Simulation summary

PET-OMat-S (machine-learned potential) run on Al1 Ca1 In2 Mn1 (#123) (remark: not the ground state) finished: elastic tensor component C11 = 173.6 GPa, elastic tensor component C12 = -5.50 GPa, elastic tensor component C13 = 2.02 GPa, elastic tensor component C33 = 156.8 GPa, elastic tensor component C44 = 5.49 GPa
MACE-MPA-0+D3(BJ) (machine-learned potential) run on Mg2Zn2S3Te (R3m) finished: elastic tensor component C11 = 75.60 GPa, elastic tensor component C12 = 42.88 GPa, elastic tensor component C13 = 37.32 GPa, elastic tensor component C33 = 110.2 GPa, elastic tensor component C44 = -3.89 GPa
PET-MAD-S 1.6 (machine-learned potential) run on SbGa3P4 (P3m1) finished: elastic tensor component C11 = 125.7 GPa, elastic tensor component C12 = 42.32 GPa, elastic tensor component C13 = 26.60 GPa, elastic tensor component C33 = 117.5 GPa, elastic tensor component C44 = -38.97 GPa
PET-MAD-S 1.6 (machine-learned potential) run on Hf2PdZn (Fm-3m) finished: elastic tensor component C11 = 118.5 GPa, elastic tensor component C12 = 136.8 GPa, elastic tensor component C44 = 34.96 GPa
SevenNet-l3i5 (machine-learned potential) run on Mn1 Tl12 (#204) finished: elastic tensor component C11 = 17.49 GPa, elastic tensor component C12 = 16.92 GPa, elastic tensor component C44 = -0.19 GPa
MACE-MPA-0 (machine-learned potential) run on As2 Cu2 Th1 (#164) (remark: doubtful: the cell is unstable against strain in DFT) finished: elastic tensor component C11 = 155.1 GPa, elastic tensor component C12 = 53.65 GPa, elastic tensor component C13 = 59.22 GPa, elastic tensor component C33 = 162.8 GPa, elastic tensor component C44 = -10.24 GPa
r2SCAN run on Pb1 U1 (#221) (remark: doubtful: the cell is unstable against strain in DFT) finished: elastic tensor component C11 = 59.22 GPa, elastic tensor component C12 = 75.08 GPa, elastic tensor component C44 = 41.49 GPa
SevenNet-0 (machine-learned potential) run on Hf4 Mo3 (#166) finished: elastic tensor component C11 = 201.0 GPa, elastic tensor component C12 = 195.1 GPa, elastic tensor component C13 = 109.4 GPa, elastic tensor component C33 = 185.4 GPa, elastic tensor component C44 = -2.53 GPa
MACE-MPA-0 (machine-learned potential) run on Ag1 Hf1 Rh1 Sn1 (#216), at the lattice parameters of TiRhAgSn finished: elastic tensor component C11 = 197.2 GPa, elastic tensor component C12 = 207.2 GPa, elastic tensor component C44 = 90.67 GPa
PBEsol run on WNiCoCu (F-43m) (remark: doubtful: the cell is unstable against strain in DFT) finished: elastic tensor component C11 = 223.6 GPa, elastic tensor component C12 = 268.4 GPa, elastic tensor component C44 = 135.0 GPa
vdW-DF-cx run on SiCl4 (I-43m) finished: elastic tensor component C11 = 2.76 GPa, elastic tensor component C12 = 3.84 GPa, elastic tensor component C44 = 4.07 GPa
AM05 run on Br6 Ni1 Sr1 (#148) finished: elastic tensor component C11 = 43.63 GPa, elastic tensor component C12 = 28.94 GPa, elastic tensor component C13 = 26.30 GPa, elastic tensor component C33 = 48.69 GPa, elastic tensor component C44 = 7.33 GPa
PBEsol run on KBa2O6I (R-3) finished: elastic tensor component C11 = 101.5 GPa, elastic tensor component C12 = 55.26 GPa, elastic tensor component C13 = 48.18 GPa, elastic tensor component C33 = 114.5 GPa, elastic tensor component C44 = 17.51 GPa
LDA run on titanium digermanide (#139) (remark: doubtful: the cell is unstable against strain in DFT) finished: elastic tensor component C11 = 100.6 GPa, elastic tensor component C12 = 164.6 GPa, elastic tensor component C13 = 88.23 GPa, elastic tensor component C33 = 210.4 GPa, elastic tensor component C44 = 100.1 GPa
rev-vdW-DF2 run on Br1 I1 Te1 Zr1 (#160) (remark: doubtful: the cell is unstable against strain in DFT) finished: elastic tensor component C11 = 36.18 GPa, elastic tensor component C12 = 81.99 GPa, elastic tensor component C13 = 11.87 GPa, elastic tensor component C33 = 21.65 GPa, elastic tensor component C44 = 5.68 GPa
PBEsol run on Br2 Cs1 Cu1 I1 (#139), at the lattice parameters of CsAgBr2I finished: elastic tensor component C11 = 24.39 GPa, elastic tensor component C12 = 2.81 GPa, elastic tensor component C13 = 2.62 GPa, elastic tensor component C33 = 31.60 GPa, elastic tensor component C44 = 4.30 GPa
MACE-MPA-0 (machine-learned potential) run on Fe6CoNi (P-6m2) finished: elastic tensor component C11 = 78.89 GPa, elastic tensor component C12 = 225.6 GPa, elastic tensor component C13 = 60.50 GPa, elastic tensor component C33 = 255.5 GPa, elastic tensor component C44 = 28.97 GPa
SevenNet-l3i5 (machine-learned potential) run on cobalt monotelluride (#87) finished: elastic tensor component C11 = 114.6 GPa, elastic tensor component C12 = 79.62 GPa, elastic tensor component C13 = 57.32 GPa, elastic tensor component C33 = 169.5 GPa, elastic tensor component C44 = 40.83 GPa
PET-OMat-S (machine-learned potential) run on Au1 Cu2 In1 Se4 Ti1 (#111) finished: elastic tensor component C11 = 58.02 GPa, elastic tensor component C12 = 29.22 GPa, elastic tensor component C13 = 32.09 GPa, elastic tensor component C33 = 63.70 GPa, elastic tensor component C44 = 0.21 GPa
MACE-MPA-0 (machine-learned potential) run on Cu7Pb (I4/mmm), on the lattice of Fe7Pb finished: elastic tensor component C11 = 194.3 GPa, elastic tensor component C12 = 55.11 GPa, elastic tensor component C13 = 131.1 GPa, elastic tensor component C33 = 135.4 GPa
MACE-MPA-0 (machine-learned potential) run on Bi2 Cd4 O1 (#139) finished: elastic tensor component C11 = 78.14 GPa, elastic tensor component C12 = 50.94 GPa, elastic tensor component C13 = 54.41 GPa, elastic tensor component C33 = 104.9 GPa, elastic tensor component C44 = 0.07 GPa
PBEsol run on barium monoselenide (#186) (remark: doubtful: the cell is unstable against strain in DFT) finished: elastic tensor component C11 = 32.82 GPa, elastic tensor component C12 = 49.53 GPa, elastic tensor component C13 = 4.54 GPa, elastic tensor component C33 = 43.44 GPa, elastic tensor component C44 = 7.98 GPa
PET-OMat-S (machine-learned potential) run on Cd1 Pb1 Te2 (#160) finished: elastic tensor component C11 = 32.14 GPa, elastic tensor component C12 = 20.96 GPa, elastic tensor component C13 = 20.42 GPa, elastic tensor component C33 = 39.64 GPa, elastic tensor component C44 = -3.92 GPa
r2SCAN run on Cu3 Ge4 O12 Sr1 (#204) (remark: doubtful: two programs disagree under PBEsol) finished: elastic tensor component C11 = 417.9 GPa, Poisson's ratio (Voigt–Reuss–Hill average) = 0.250, polycrystalline longitudinal sound velocity = 7.909 km/s